crystal  theory  height of Mg relative to the top atomic plane of the clean surface [angstrom]  Mg displacement from the ideal lattice site [angstrom]  minimum Mg–Si interatomic distance [angstrom]  QTAIM charge of Mg [e]  largest host-lattice atomic displacement u_max [angstrom]
Mg in place of one Co atom 3.8 Å below the Co/Si-terminated CoSi2(110) surface  rev-vdW-DF2  -3.32  0.48  2.59  1.44  0.71